Relaxed structures from a DFT study of a free-standing (001) film of 6 cation layers cut from polar orthorhombic (Pca21) Hf0.5Zr0.5O2; polar axis c, Hf and Zr in alternate planes, at -3% biaxial strain, with 1 × (OH⁻ added on the positive face and H⁺ added on the negative face) per 25 Å² cell

They can include metastable forms, forms that only their symmetry keeps from distorting, and reference structures, such as a clean host or a free molecule. Many lattices were held, and may come from another functional. Learned potentials proposed many of the starting structures, and made any amorphous part.

A bulk crystal (Hf0.5Zr0.5O2), relaxed in r2SCAN+rVV10 with the lattice of the film's plane held:
{"group": "P2_1", "cell": {"a": 4.887, "b": 5.169, "c": 5.091, "beta": 90.02}, "sites": [["Hf", "2a", 0.2715, 0.7564, 0.9665], ["O", "2a", 0.0761, 0.3898, 0.8747], ["O", "2a", 0.0817, 0.8839, 0.6259], ["O", "2a", 0.4522, 0.5072, 0.2394], ["O", "2a", 0.453, 0.007, 0.2568], ["Zr", "2a", 0.2692, 0.2576, 0.5333]]}

A film (6 Hf, 24 O and 6 Zr atoms), relaxed in r2SCAN+rVV10:
36
Lattice="4.887 0 0 -0.0016 5.0914 0 0 0 29" pbc="T T F"
O 2.419 1.242 7.01
O 0.006 3.854 7.008
Zr 3.658 2.548 7.911
Hf 1.214 0.001 8.059
O 4.87 1.347 8.98
O 2.438 3.742 8.979
O 2.384 1.167 9.596
O 0.036 3.92 9.593
Hf 3.657 0 10.619
Zr 1.213 2.546 10.626
O 2.392 3.986 11.748
O 0.031 1.107 11.751
O 2.422 1.46 12.072
O 0.001 3.633 12.069
Hf 1.214 0 13.162
Zr 3.658 2.545 13.259
O 2.435 1.009 14.5
O 4.878 1.456 14.501
O 2.434 3.634 14.498
O 4.877 4.081 14.498
Zr 1.215 2.545 15.741
Hf 3.656 5.09 15.837
O 2.445 1.456 16.93
O 4.866 3.631 16.927
O 2.475 3.983 17.249
O 4.837 1.105 17.252
Zr 3.657 2.544 18.373
Hf 1.214 5.091 18.38
O 2.484 1.168 19.407
O 4.83 3.921 19.403
O 0 1.345 20.02
O 2.429 3.741 20.018
Hf 3.66 5.086 20.941
Zr 1.219 2.539 21.09
O 2.455 1.234 21.992
O 4.866 3.846 21.989

A film (6 Hf, 24 O and 6 Zr atoms), relaxed in r2SCAN+rVV10:
36
Lattice="4.887 0 0 -0.0016 5.0914 0 0 0 29.1" pbc="T T F"
O 2.485 1.247 6.979
O 0.088 3.843 6.978
Zr 3.731 2.545 7.877
Hf 1.286 5.09 8
O 0.045 1.307 8.896
O 2.525 3.778 8.897
O 2.466 1.201 9.616
O 0.102 3.883 9.615
Zr 1.285 2.542 10.58
Hf 3.727 5.087 10.624
O 0.056 1.283 11.614
O 2.508 3.804 11.615
O 2.508 1.248 12.217
O 0.054 3.84 12.217
Hf 1.279 0.002 13.243
Zr 3.722 2.547 13.231
O 0.052 1.261 14.262
O 2.493 3.822 14.262
O 2.494 1.26 14.838
O 0.048 3.821 14.838
Zr 1.267 2.536 15.868
Hf 3.71 5.081 15.857
O 0.043 1.247 16.883
O 2.477 3.839 16.883
O 2.475 1.283 17.485
O 0.041 3.804 17.486
Hf 1.257 0.002 18.476
Zr 3.699 2.546 18.519
O 4.869 1.194 19.485
O 2.506 3.876 19.484
O 2.444 1.296 20.202
O 0.039 3.768 20.205
Hf 3.683 5.077 21.1
Zr 1.24 2.53 21.223
O 4.882 1.233 22.122
O 2.486 3.829 22.121

A film (6 Hf, 24 O and 6 Zr atoms), relaxed in r2SCAN+rVV10:
36
Lattice="4.887 0 0 -0.0016 5.0914 0 0 0 28.9" pbc="T T F"
O 4.401 1.503 6.986
O 0.64 4.056 7.005
Zr 4.005 3.2 7.93
Hf 0.988 0.655 8.027
O 2.423 1.914 8.918
O 2.559 4.481 8.93
O 0.013 2.095 9.427
O 0.065 4.649 9.444
Hf 3.514 0.74 10.365
Zr 1.474 3.286 10.36
O 2.642 2.184 11.542
O 2.367 4.731 11.576
O 4.789 0.944 12.002
O 0.232 3.489 12.019
Zr 3.875 2.409 13.186
Hf 1.098 4.953 13.205
O 2.52 1.074 14.171
O 2.466 3.641 14.242
O 0.019 1.157 14.606
O 0.021 3.731 14.584
Zr 1.408 2.405 15.57
Hf 3.556 4.95 15.67
O 1.929 0.699 16.567
O 2.742 3.403 16.869
O 0.308 2.989 17.187
O 4.383 0.476 17.479
Hf 1.246 4.582 18.101
Zr 3.844 2.243 18.563
O 2.177 0.961 19.279
O 2.4 3.468 19.419
O 4.885 3.782 19.679
O 4.484 1.34 20.323
Hf 3.271 4.8 20.752
Zr 1.425 2.252 20.933
O 1.906 0.655 21.853
O 2.828 3.274 21.914

A film (6 Hf, 24 O and 6 Zr atoms), relaxed in r2SCAN+rVV10:
36
Lattice="4.887 0 0 -0.0016 5.0914 0 0 0 29.7" pbc="T T F"
O 1.549 1.076 7.015
O 4.252 3.597 7.281
Zr 2.736 2.387 7.921
Hf 0.456 4.977 8.213
O 3.907 1.124 8.811
O 1.966 3.871 9.129
O 1.543 1.342 9.657
O 4.527 4.118 10.085
Hf 2.964 0.21 10.6
Zr 0.8 2.76 10.962
O 4.159 1.533 11.474
O 2.322 3.845 11.937
O 1.835 1.228 12.323
O 0.006 3.546 12.832
Zr 3.327 2.335 13.305
Hf 1.19 4.89 13.694
O 4.513 0.987 14.169
O 2.683 3.803 14.675
O 2.189 1.288 15.025
O 0.359 4.104 15.531
Hf 3.683 0.201 16.006
Zr 1.547 2.756 16.394
O 4.866 1.545 16.868
O 3.037 3.864 17.377
O 2.55 1.247 17.764
O 0.713 3.559 18.225
Zr 4.073 2.332 18.738
Hf 1.908 4.882 19.1
O 0.344 0.973 19.616
O 3.328 3.75 20.043
O 2.904 1.22 20.571
O 0.964 3.966 20.889
Hf 4.414 0.113 21.487
Zr 2.133 2.703 21.779
O 0.618 1.493 22.42
O 3.321 4.014 22.685

A film (6 Hf, 24 O and 6 Zr atoms), relaxed in r2SCAN+rVV10:
36
Lattice="4.887 0 0 -0.0016 5.0914 0 0 0 29.6" pbc="T T F"
O 2.516 2.193 7.013
O 0.12 4.601 7.165
Hf 1.325 0.923 7.947
Zr 3.748 3.369 8.115
O 2.524 4.778 8.844
O 4.822 1.84 9.065
O 2.395 2.133 9.661
O 4.749 4.294 9.924
Hf 3.508 0.688 10.562
Zr 1.053 3.03 10.919
O 2.327 4.502 11.537
O 0.023 1.453 11.855
O 2.459 1.841 12.31
O 0.149 3.912 12.68
Hf 1.405 0.331 13.253
Zr 3.838 2.624 13.642
O 2.567 4.122 14.233
O 4.877 1.057 14.58
O 2.437 1.457 14.994
O 4.728 3.507 15.4
Hf 3.485 5.023 15.952
Zr 1.049 2.224 16.345
O 2.321 3.727 16.942
O 0.01 0.667 17.266
O 2.446 1.066 17.721
O 0.164 3.114 18.105
Hf 1.396 4.623 18.67
Zr 3.824 1.856 19.048
O 2.584 3.369 19.679
O 0 0.339 19.917
O 2.459 0.705 20.53
O 4.787 2.825 20.806
Hf 3.577 4.286 21.433
Zr 1.127 1.64 21.737
O 2.326 3.104 22.451
O 4.75 0.359 22.587
